{"compound": "NdIr₃B₂", "space_group": "P6/mmm", "method": "r2SCAN", "bulk modulus [GPa]": 250}